Computed values

- amorphous In-Ga-Zn oxide (In:Ga:Zn = 1:1:4), Ga atom (bonded to 4 O; 3.86 Å from the defect) at an O vacancy holding one H (charge -1; as H on metal; the missing O was bonded to 1 In and 3 Zn; nearest metals Zn at 1.6 Å, Zn at 1.8 Å, In at 2.0 Å, Zn at 2.1 Å and Zn at 3.5 Å): LAK on r2SCAN geometries (remark: such values missed their lab check; a learned potential made the glass; it may ionize in a larger cell; metals trap two of the electrons, and in HSE06 such forms are almost never as stable as charge +1) NQCC C_Q for Ga-71 -15.4 MHz
- the reaction 3 RhCp(CO)2(g) + 4/3 Si3H8(g) → Rh3Si4(s) + 3 CpH(g) + 6 CO(g) + 23/6 H2(g): ωB97M-V with measured sublimation enthalpies and rev-vdW-DF2's formation energy of the solid (remark: this method missed its lab check) heat of reaction at 298 K (ΔH) -5.11 eV
- low-density a-InGaZnO₄ (ρ = 5.53 g/cm³), Zn atom (bonded to 5 O; 3.21 Å from the defect) at an O vacancy holding two H (charge 0; as two H on metals; the missing O was bonded to 2 In and 1 Zn; nearest metals In at 2.0 Å, Zn at 2.1 Å, In at 2.1 Å, Zn at 3.6 Å and Zn at 3.6 Å): LAK on r2SCAN geometries (remark: such values missed their lab check; a learned potential made the glass) ⁶⁷Zn NQCC (C_Q) -16.8 MHz
- the gas-phase dissociative electron attachment e⁻ + FeF2 → FeF⁻ + F: r2SCAN-D4//ωB97X-D3(BJ) (remark: not checked against measurements) thermodynamic energy threshold E_thr at 0 K 4.35 eV
- hydrated C₃H₆NO₂⁻ ion in solution, singlet; ligand, in any protonation state: β-alaninate: B3LYP-D4/C-PCM with no outer waters bond length r(N-H) at the H bearing the most positive charge 1.021 Å, vibrational ZPE 248.9 kJ/mol
- clean (110) facet of W, reaction HfCpCl3 → Hf(C5H5)Cl2* + Cl* (HfCpCl3 = trichloro(cyclopentadienyl)hafnium) at a full inhibitor layer of acetic acid (bound by AcOH → C2H3O2* + ½ H2; 7.4 per nm²), less one molecule per cell,, 1.48 nm² cell: optB88-vdW//r2SCAN+rVV10 (remark: not checked against measurements; its electronic state is in doubt; the inhibitors move aside, over an unknown barrier) TS energy relative to separated reactants 1.97 eV, activation barrier from the adsorbed state 2.51 eV
- rhombohedral YOF (R-3m), interstitial W: r2SCAN with HSE06 band edges (remark: a lower state may be missing; spin-orbit coupling matters here, and is left out; less sure for a partly filled d or f shell; the host's gap may be too narrow) (+2/+1) level relative to the valence band maximum 4.39 eV, (+2/+1) level's depth below the conduction band minimum 2.25 eV, (+1/0) level relative to the valence band maximum 5.46 eV, (+1/0) level's depth below the conduction band minimum 1.18 eV
- a (100) superlattice of anatase TiO2 and SnO2, 1 and 1 cation planes in turn, stress-free, space group Pmma, the ideal anatase cell's axes, single domain at 0 K and fixed strain: DFT-PBEsol (remark: the same calculation in r2SCAN+rVV10 missed its lab check) mean static relative permittivity 64.6, static dielectric constant along the stacking direction 74.6, static κ along the a axis 74.6, static dielectric constant along b 105, static permittivity parallel to the c axis 13.9
- amorphous Ga-Zn oxide (Ga:Zn = 1:2), Zn atom (with a share of the trapped electrons; neighbours O at 1.95 and 2.09 Å; nearest metal Ga at 2.49 Å; 1.45 Å from the defect) at an O vacancy (charge 0; the missing O was bonded to 1 Ga and 2 Zn; nearest metals Zn at 1.4 Å, Ga at 1.5 Å, Zn at 2.2 Å, Ga at 3.2 Å and Ga at 3.5 Å): LAK ΔSCF on r2SCAN geometries (remark: not checked against measurements; a learned potential made the glass) XPS chemical shift ΔEb of the Zn 2p level relative to its mean in the defect-free film 0.37 eV
- O-site vacancy in amorphous quaternary In–Ga–Zn–O, In:Ga:Zn = 1:1:2, mean over samples: DFT-r2SCAN (remark: a learned potential made the glass; not checked against measurements) long-range migration enthalpy Em from the ground-state site, q = +2 1.26 eV
- gaseous MoO2(OMe)2, name: dimethoxodioxomolybdenum: ωB97M-V//ωB97X-D3(BJ) ΔE for cation relaxation from the neutral equilibrium structure -0.71 eV, anion relaxation energy (E_relaxed − E_neutral geometry) -1.27 eV
- SiH3(NEt2) adsorbed on bare CoSi2(111), ending in a Si-Co-Si trilayer, coverage 0.91 per nm², intact: r2SCAN+rVV10 (remark: at best metastable, as a reacted form is lower in r2SCAN+rVV10) shortest bond from adsorbate N to surface Si 2.06 Å, largest Δd(Si-N) on adsorption 0.103 Å, largest Δd(C-N) on adsorption 0.058 Å, largest Δd(Si-H) on adsorption -0.012 Å
- SiCl₄ on fluorinated cubic bixbyite Y₂O₃(111) at 9.3 F nm⁻², coverage 0.52 per nm², intact: r2SCAN+rVV10 (remark: partly dissociated, with a bond stretched by over 18%; one of several forms of this termination) E_def(surface) 1.71 eV, E_def(adsorbate) 3.81 eV, adsorbate-surface interaction energy E_int at the adsorbed geometry -7.41 eV, change in nonlocal dispersion energy on adsorption -0.46 eV, ΔZPVE upon adsorption 0.02 eV, highest harmonic wavenumber of the adsorbate 918 cm⁻¹
- gaseous GaMe2(OMe), name: methoxodimethylgallium: B2GP-PLYP-D3(BJ)//ωB97X-D3(BJ) (remark: not checked against measurements) first vertical ionization energy 9.82 eV, adiabatic ionization energy 8.91 eV
- α-cristobalite SiO₂(101) with a surface fluorine density of 4.9 nm⁻², etch step (*O)3SiF + H(g) → (*O)2SiHF + *O• (H• breaking the Si-O back bond, from the Si side), 1.63 nm² cell: HSE06-D3(BJ)//r2SCAN+rVV10 calculated HOMO–LUMO gap of the thin slab before the step, including surface states 8.23 eV, vacuum-aligned HOMO level of the starting slab -10.3 eV, lowest unoccupied orbital energy of the initial slab on the absolute vacuum scale -2.07 eV, calculated electronic gap of the thin slab model with surface-bound products, counting surface states 3.54 eV
- gas-phase dissociative electron attachment e⁻ + ZnEt(OiPr) → ZnEt⁻ + OiPr: B2GP-PLYP-D3(BJ)//ωB97X-D3(BJ) (remark: not checked against measurements) thermodynamic energy threshold E_thr at 0 K 3.08 eV
- F-doped silicon oxide (SiOF) with 7 at.% F (amorphous Si₃₆F₈O₆₈ model), reaction Si-F + NH3 → Si-NH2 + HF of one molecule with one Si-F bond, at one 1.58 Å bond picked as typical, with the attacked Si bonded to F at 1.58, O at 1.61, O at 1.61 and O at 1.61 Å, and the leaving F to 1 Si: r2SCAN on r2SCAN+rVV10 geometries (remark: not checked against measurements; the glass is a bond-switching model) E(pre-reaction complex) − E(empty glass) − E(free molecule) -0.34 eV
- non-crystalline Si₃N₄ functionalized with NH₂ at 4.3 groups/nm² and NH at 4.3 groups/nm², Al atom (bonded to O and 2 C, and to N of the surface) of intact adsorbed AlMe2(OiPr), coverage 0.86 per nm²: r2SCAN on r2SCAN+rVV10 geometries (remark: one small patch, and a learned potential made the glass; the surface is metastable, as it has a lower form) Bader charge on Al in the ground state 2.36 e, Bader charge on Al in the core-hole state, including the charge of the hole 2.55 e, gain in QTAIM electron population of the adsorbate due to the core hole (exaggerates the charge transfer) 0.20
- clean monoclinic ZrO₂(1̄11) slab, surface Zr atom (bonded to 6 O, and to S of the adsorbate; 1.1 Å below the adsorbate-free surface's top heavy atom) beside intact adsorbed EtSH, coverage 0.75 per nm²: r2SCAN on r2SCAN+rVV10 geometries Bader charge on Zr in the ground state 2.62 e, Bader charge on Zr in the core-hole state, including the charge of the hole 2.63 e
- HfO2/SiO2 on Si(001) (model 2), O atom (bonded to 4 Hf at 2.13 to 2.44 Å; 0.8 Å into the amorphous HfO2 from the SiO2/HfO2 interface nearest the channel's upper face) in a stack: DFT-HSE06 (remark: one small model of the interface) q_IAO(O) in the ground state -0.80 e
- SiOCN glass (H atomic fraction 11%, model stoichiometry Si₄₀O₄₀N₁₈C₁₀H₁₄), reaction Si-C + H2 → Si-H + H-C of one molecule with one Si-C bond, at one 1.84 Å bond picked as typical, with the attacked Si bonded to 1 O, 2 N and 1 C, and the leaving C to 2 H and 2 Si at angles of 106°, 113° and 114° to the bond, in the product: r2SCAN+rVV10 (remark: the glass is a bond-switching model) Si–C distance (attacked atom to leaving atom) 2.77 Å, Si(attacked)–H(attacking, from the molecule) distance 1.46 Å, H(attacking)–H(transferred) distance 2.28 Å, d(C_leaving–H_transferred) 1.08 Å
- amorphous In-Ga-Zn oxide (In:Ga:Zn = 1:2:1), Ga atom (neighbours O at 1.80, 1.85, 1.85 and 1.93 Å; nearest metal In at 2.92 Å; 2.48 Å from the defect) at an O vacancy (charge +2; the missing O was bonded to 1 In and 2 Ga; nearest metals Ga at 2.1 Å, In at 2.4 Å, Ga at 2.5 Å, Ga at 3.2 Å and Ga at 3.4 Å): LAK on r2SCAN geometries (remark: such values missed their lab check; a learned potential made the glass) NQCC C_Q for Ga-71 22.9 MHz, asymmetry parameter η of the electric field gradient tensor 0.59
- Si₀.₅Ge₀.₅(100)-(2×1) with its dimer atoms each bearing one H, etch step (*Ge)2(*SiH)GeH + H2O(g) → (*Ge)2GeH(OH) + *SiH2 (H2O breaking the Ge-Si dimer bond), 1.22 nm² cell: r2SCAN+rVV10 (remark: one random arrangement of the alloy) ZPE correction to Ea (from the adsorbed state) -0.01 eV, zero-point vibrational energy correction to the TS energy, with separated reactants as the zero of energy 0.04 eV, ZPE correction to the adsorption energy before reaction 0.05 eV, ΔE_ZPE for the reaction, from isolated reactants to product -0.01 eV
- bixbyite indium oxide (Ia3̄), Cl(O), in its lowest form at each charge: DFT-r2SCAN (remark: not checked against measurements) minimum eigenvalue of the elastic dipole tensor P(q = +1), electron chemical potential at the VBM (positive for a defect that expands the host) 8.8 eV, middle principal elastic dipole moment at charge +1, Fermi level at VBM (sign convention: positive expands the crystal) 11.5 eV, largest principal value of the elastic dipole tensor in charge state +1 with the Fermi level at the VBM (positive for lattice expansion) 18.7 eV